{"compound": "CaBiSbO₆", "space_group": "P-31c", "method": "DFT (r2SCAN)", "per-axis rms displacement of Ca atoms from equilibrium at 0 K [angstrom]": 0.049, "per-axis rms displacement of Bi atoms from equilibrium at 0 K [angstrom]": 0.028, "per-axis rms displacement of Sb atoms from equilibrium at 0 K [angstrom]": 0.031, "per-axis rms displacement of O atoms from equilibrium at 0 K [angstrom]": 0.056}